First-principles data

Q: What does r2SCAN with HSE06 band edges give for AgTi on amorphous HfO2 (remark: a learned potential made the glass; doubtful)?
A: The hole barrier is 4.27 eV.

Q: What does r2SCAN give for RhPb2 on Si(110)?
A: The interface energy is -0.18 J/m².

Task: estimate the r2SCAN result for the a-ZrO2–largely disordered Pt3La interface, with 4.5 O/nm² at the interface (remark: a learned potential made the glass).
Answer: work function of the parted electrode 3.609 eV

Task: estimate the r2SCAN result for Ge on (001) Si with Pb substitution for either Ge or Si at the interface (1.69×10¹⁴ per cm²).
Answer: segregation energy (from the interior of Si) -0.08 eV, segregation energy (from the interior of Ge) -0.01 eV, partition energy (inside Ge less inside Si) -0.08 eV and shift of the band offsets (Ge less Si) -0.02 eV

Q: What does r2SCAN+rVV10 give for Im-3m Cr(100) on F-43m AlP(110)?
A: The shortest distance across is 2.35 Å and the interface dipole is -0.96 eV.

Q: What does r2SCAN with HSE06 band edges give for the Ni2Si–Si(001) interface, with interfacial Au (remark: this method failed its lab check)?
A: The electron barrier is 0.63 eV and the hole barrier is 0.49 eV.

Q: What does r2SCAN+rVV10 give for a tetragonal CuInSe2(110)/tetragonal ZnSnP2(110) stack (remark: not checked against measurements)?
A: The valence offset (film less substrate) is 0.33 eV and the conduction offset (film less substrate) is -0.95 eV.

Task: estimate the r2SCAN+rVV10 result for tetragonal Mo2N(101) with a trigonal GeO2(10-10) overlayer (remark: this method missed its lab check).
Answer: electronic permittivity of the film along the normal 3.02

Task: estimate the r2SCAN+rVV10 result for Cu(111) on Na2O(110) (antifluorite structure).
Answer: spacing 2.38 Å

Task: estimate the r2SCAN with HSE06 band edges result for the CoSn2–AlGaN2(10-10) interface (remark: this method failed its lab check).
Answer: electron barrier 1.98 eV and hole barrier 2.20 eV

Q: What does HSE06 + SOC give for In0.375Al0.625As0.6875P0.3125/In0.0625Al0.125Ga0.8125As (substrate: GaAs(001))?
A: The electron barrier from the first layer into the second is -0.160 eV, the hole barrier from the first layer into the second is -0.331 eV, the calculated first layer's gap is 1.850 eV and the calculated second layer's gap is 1.359 eV.

Task: estimate the r2SCAN+rVV10 result for cubic GeTe(100) with an orthorhombic Ti9Se2(010) overlayer (remark: this method failed a lab check: work of separation).
Answer: work of separation 1.56 J/m²

Task: estimate the r2SCAN+rVV10 with HSE06 band edges result for a hexagonal CdS(10-10)/triclinic Fe3Al2Si3(001) stack.
Answer: valence offset (film less substrate) -1.83 eV and conduction offset (film less substrate) -0.64 eV

Task: estimate the r2SCAN+rVV10 with HSE06 band edges result for the Cu(110)–PbI2 monolayer interface (remark: this method failed a lab check: a barrier's change between two contacts, against spectra).
Answer: hole barrier 2.791 eV

Task: estimate the r2SCAN+rVV10 with HSE06 band edges result for TaN(10-11) [P-6m2]/monoclinic PbTi3O7(100) (remark: this method failed a lab check: a barrier's change between two metals on one substrate).
Answer: electron barrier 0.51 eV and hole barrier 2.78 eV

Task: estimate the r2SCAN+rVV10 result for In(101) bonded to SrF2(110) (fluorite structure) (remark: this method failed a lab check: a work of adhesion's change between two substrates).
Answer: work of separation 0.40 J/m², work of adhesion (at most twice the metal's surface energy) 0.40 J/m² and contact angle 103 degrees